r2SCAN on r2SCAN+rVV10 geometries predicts that a surface N atom (bonded to H and 3 Ti, and to Al of the adsorbate; donating an H bond to N; 0.2 Å above the adsorbate-free surface's top heavy atom) beside intact adsorbed AlMe3 on TiN(111) with a full NH adlayer extending the nitrogen sublattice (surface coverage 1.08 nm⁻²) (remark: an idealized termination) has a ground-state Bader charge of N of -1.72 e and a Bader charge on N in the core-hole state, including the charge of the hole of -1.48 e.
r2SCAN on r2SCAN+rVV10 geometries gives an N atom (in C7H11NZr; bonded to 2 C and Zr, and to Hf of the surface) of the adsorbed product of the step O-H* + O-Zr(C5H5)(NMe2)2* → (O)2Zr(C5H5)(NMe2)* + HNMe2 (earlier: ZrCp(NMe2)3 binds at O-H and loses NMe2 as HNMe2) on hydroxylated monoclinic HfO2(-111), with 2.3 terminal OH and 2.3 bridging OH per nm² (coverage 0.76 per nm²) (remark: the product may have lower forms) a ground-state Bader charge of N of -1.28 e, a Bader charge on N in the core-hole state, including the charge of the hole of -1.21 e and a screening electrons gained by the adsorbate with the core hole (Bader count, which overstates charge transfer) of 0.25.
r2SCAN on r2SCAN+rVV10 geometries gives a surface N atom (bonded to 2 Si, and to Si of the adsorbate; 0.2 Å below the adsorbate-free surface's top heavy atom; N-Si 1.76 Å, N-adsorbate Si 1.70 Å) beside reacted Si2H6 (split into SiH2 (on N and Si), H (on Si) and SiH3 (on N and Si)) on β-Si3N4 (0001) surface without adsorbates (surface coverage 0.67 nm⁻²) (remark: the surface is metastable, as it has a lower form; other products may be lower) a ground-state Bader charge of N of -2.30 e and a Bader charge on N in the core-hole state, including the charge of the hole of -1.73 e.
r2SCAN predicts that Li on Al's site next to Ti on Al's site in wurtzite AlN [P63mc] (charge -1, atom: N with 1 Ti at 1.83 Å, 2 Al at 1.86 Å and 1 Li at 2.12 Å, 1.8 Å from the defect) has a ground-state Bader charge of N of -1.97 e and a defect-induced change in the Bader charge on nitrogen of 0.43 e.
r2SCAN on r2SCAN+rVV10 geometries predicts that an N atom (in C6H20N4Ta; bonded to 2 C and Ta; accepting an H bond from O) of the adsorbed product of the step O-Ta(NMe2)4* + NH3 → O-Ta(NH2)(NMe2)3* + HNMe2 (earlier: Ta(NMe2)5 binds at O-H and loses NMe2 as HNMe2) on α-cristobalite SiO2(101) with 4.9 single silanols per nm² (coverage 0.61 per nm²) (remark: the product may have lower forms) has a ground-state Bader charge of N of -1.29 e, a Bader charge on N in the core-hole state, including the charge of the hole of -1.20 e and a screening electrons gained by the adsorbate with the core hole (Bader count, which overstates charge transfer) of 0.14.